Computed values

amorphous In-Ga-Zn oxide (In:Ga:Zn = 2:1:3), O atom (bonded to 2 In, 1 Ga and 1 Zn; 3.13 Å from the defect) at an O vacancy holding one H (charge -1; as H on metal; the missing O was bonded to 1 In, 1 Ga and 1 Zn; nearest metals Zn at 1.7 Å, Ga at 1.7 Å, In at 2.3 Å, In at 2.8 Å and Zn at 3.2 Å) | r2SCAN (remark: such values missed their lab check; a learned potential made the glass; it may ionize in a larger cell; metals trap two of the electrons, and in HSE06 such forms are almost never as stable as charge +1) | NQCC C_Q for ¹⁷O: -1.58 MHz | asymmetry parameter of the nuclear quadrupole interaction: 0.62
aqueous-phase [Co(C₅H₇NO₄)(H₂O)₃], octahedral, quartet, ligand bound by 1 amine N and 2 carboxyl O; ligand, in any protonation state: L-glutamate | B3LYP-D4/C-PCM with no outer waters | maximum harmonic vibrational wavenumber: 3833 cm⁻¹
grain boundary diffusion of Si along the Σ3(111)[11̄0] symmetric tilt boundary of fcc Al | RPBE (remark: the same calculation in r2SCAN missed its lab check) | activation enthalpy of diffusion in the [11̄0] direction, including any defect formation enthalpy: 1.04 eV | activation enthalpy of diffusion in the [112̄] direction, including any defect formation enthalpy: 1.04 eV | change in diffusion activation energy from bulk to boundary (direction of lowest activation energy): -0.07 eV | ΔQ + E_seg for the direction of lowest activation energy, with ΔQ = Q_gb − Q_bulk: -0.09 eV
LaF3(0001), ligand transfer F* + TaCl5 → Cl* + TaFCl4, which hands Cl to a top La atom (originally bonded to 9 F), 1.33 nm² cell | RPBE//r²SCAN+rVV10 (remark: not checked against measurements; other bonds change too) | initial-state adsorption energy E_ads (negative values indicate binding): -0.18 eV | overall reaction energy, separated reactants to separated products: -0.25 eV | reaction energy from the separated reactants to the adsorbed products, before desorption: -0.52 eV | desorption energy of the product molecule: 0.27 eV
monoclinic (P21/c) HfO2 with Ti on 6.25% of the cation sites, clamped to the polar phase's (111) plane at -2% biaxial strain, in its own lowest orientation, one quasi-random Hf30Ti2O64 cell | HSE06 on r²SCAN+rVV10 geometries (remark: not checked against measurements; the monoclinic phase is strongly distorted) | relative energy with respect to the ferroelectric Pca2_1 film: -40.7 meV per formula unit
MoBr₄ + HI → MoHBr₄I (gas phase, oxidative addition) | PBE0-D3(BJ)//ωB97X-D3(BJ) (remark: the same calculation in ωB97M-V missed its lab check on transition metals' reaction enthalpies; a species has a lower, rearranged form) | ΔH_r(T = 298 K): 103.0 kJ/mol
0.25 ML O(fcc)/Ir(111)-(2×2), C atom (bonded to H, 2 C and Ru; one of 7 alike) of intact adsorbed Ru(EtCp)2, coverage 0.98 per nm² | RPBE ΔSCF on r²SCAN+rVV10 geometries (remark: not checked against measurements; partly dissociated, with a bond stretched by over 18%; the hole is probably overscreened in this small cell) | core-level C 1s binding-energy shift (relative to C bonded to H, 2 C and Ru in gaseous Ru(EtCp)2, a mean over 7 such atoms, after adding the adsorbate-free surface's work function): 0.79 eV
SnF4(001), reaction Sn(acnac)2* + 2 F* → Sn vacancy + SnF2(acnac)2(g) (acnac = 4-iminopent-2-en-2-olate) at a top Sn atom (originally bonded to 6 F), 1.65 nm² cell | rev-vdW-DF2//r²SCAN+rVV10 (remark: not checked against measurements) | energy required for desorption of the etch product: 3.58 eV
TiSi (space group Pnma), Br trapped at a vacancy of Ti, Br next to 4 Si and 4 Ti, host Si displaced off the lattice sites, including the vacancy's formation, Br taken from Br2 gas, removed Ti referred to the pure element | RPBE on rescaled r²SCAN geometries (remark: not checked against measurements) | heat of solution without zero-point correction: 5.20 eV | solution energy with zero-point vibrational energy (ZPVE) evaluated at the r2SCAN level: 5.22 eV
amorphous In-Zn-O with In:Zn = 1:5, Zn atom (bonded to 4 O; to 5 O without the defect; 2.37 Å from the defect) at an O vacancy (charge +2; the missing O was bonded to 1 In and 3 Zn; nearest metals Zn at 2.4 Å, Zn at 2.5 Å, Zn at 2.7 Å, Zn at 3.1 Å and In at 3.1 Å) | r2SCAN (remark: such values missed their lab check; a learned potential made the glass; includes a lasting rearrangement of the glass) | ⁶⁷Zn quadrupolar coupling constant C_Q: 20.2 MHz | asymmetry parameter of the nuclear quadrupole interaction: 0.86
the aqueous cleavage of the Si-O bond of Si(OH)3-OSi(OSiH3)3 (a cluster model of SiO2) by HF with H3O⁺, 3 further explicit waters, etchant at 1 mol/L, its parts already together, associative path | LC-ωPBE-D3(BJ)/SMD//B3LYP-D4 (remark: this method missed its lab check) | Δ‡G at 25 °C (greatest increase from the reactants or any preceding local minimum): 65.2 kJ/mol | log10 of the Eyring rate constant per bond (s⁻¹) at 25 °C and 1 M preassociated etchant: 1.4
hexagonal GaN, V_N-As_N complex, net spin 1 μB at charge 0 and 0 μB at charge -1 | r²SCAN + one-dimensional multiphonon theory with HSE06 coupling (remark: such values missed their lab check badly, and real capture can be far faster) | electron-capture cross section of the 0 charge state at 300 K, direct multiphonon process: 1.9e-17 cm²
diamond cubic Si, Se_Si-Pt_Si complex, charge 0, spin 1, about C3v symmetry, nucleus: Si with 4 Si at 2.36 Å, 5.94 Å from the atom with the most spin, mean of 6 alike | HSE06 (remark: the ground state is unsure; sensitive to the k-mesh; rough, as it's sensitive to the k-mesh; the isotropic part lacks core polarization) | smallest-magnitude principal value of the ²⁹Si hyperfine tensor: -16.4 MHz | middle principal silicon-29 HFC value by magnitude: -16.8 MHz | silicon-29 hyperfine interaction along the principal axis of strongest coupling: -23.1 MHz
B_Si defect near the polar-face SiO₂/4H-SiC interface, 3.7 Å into the 4H-SiC from interface 1, the Si face, (0001), of 4H-SiC against SiO2 | TASK (remark: one site in one model; the same calculation in HSE06 missed its lab check) | defect level (0/-1) above E_V of 4H-SiC: 0.13 eV
gaseous AlH2(vinyl), name: dihydrido(vinyl)aluminium | binary-encounter-Bethe (BEB) theory on G0W0 levels//ωB97X-D3(BJ) (remark: this method missed its lab check) | maximum total electron ionization cross section σ_max: 9.33 Å²
the reaction SiBr4* → SiBr3* + Br* on Si-terminated Mo3Si(110) precovered with 11.8 Si per nm², 1.35 nm² cell | harmonic transition-state theory on rev-vdW-DF2 (remark: this method missed its lab check on clean surfaces' barriers; the surface itself rearranges; the saddle is mainly another motion than the bond's breaking) | log10 of the backward rate constant in site⁻¹ s⁻¹ at 300 °C and unit coverages: -1.1